r2SCAN linear response predicts that BaFe2S4 (barium iron sulfide) [I422] (transition: Néel) has a T_N^MFA (linear response) of 1884 K, a linear-response Curie–Weiss temperature ΘCW of -2041 K, a magnon bandwidth from linear-response theory of 225 meV and a magnon velocity from linear response of 100.8 km s⁻¹. r2SCAN linear response predicts that MgOs2O6 [P42/mnm] (transition: Néel) has a T_N^MFA (linear response) of 1104 K, a linear-response Curie–Weiss temperature ΘCW of -1153 K, a magnon bandwidth from linear-response theory of 304 meV and a magnon velocity from linear response of 109.8 km s⁻¹. r2SCAN linear response predicts that CsZn4Fe5S12 (cesium zinc iron sulfide) [P1] (transition: Néel) has a T_N^MFA (linear response) of 1243 K, a linear-response Curie–Weiss temperature ΘCW of -1300 K, a magnon bandwidth from linear-response theory of 181 meV and a magnon velocity from linear response of 52.1 km s⁻¹. r2SCAN linear response gives Mn2Cu [I4/mmm] (transition: Néel) a T_N^MFA (linear response) of 1951 K, a linear-response Curie–Weiss temperature ΘCW of -2170 K, a magnon bandwidth from linear-response theory of 264 meV and a magnon velocity from linear response of 84.7 km s⁻¹. r2SCAN+U linear response predicts that Fe2CuCa2SrO7 [P4/mmm] (transition: Néel) has a T_N^MFA (linear response) of 1008 K, a linear-response Curie–Weiss temperature ΘCW of -1029 K and a magnon velocity from linear response of 43.2 km s⁻¹.